Calculated properties

According to SevenNet-l3i5 (machine-learned potential), YBi3O4Se2 [Amm2] has a transverse wave speed cT in a polycrystalline solid of 1.772 km/s and an elastic-constant Debye temperature TD of 222.4 K. At the SevenNet-l3i5 (machine-learned potential) level, Mn2SeSO8 [Amm2] shows a transverse wave speed cT in a polycrystalline solid of 2.769 km/s and an elastic-constant Debye temperature TD of 387.5 K. At the DFT (r2SCAN) level, Al3GeSc2Si [Cm, #8] shows a transverse wave speed cT in a polycrystalline solid of 4.394 km/s and an elastic-constant Debye temperature TD of 559.2 K. At the PET-MAD-S 1.6 (machine-learned potential) level, Ba4SnSi2Ge9 [Cm] shows a transverse wave speed cT in a polycrystalline solid of 2.100 km/s and an elastic-constant Debye temperature TD of 234.3 K.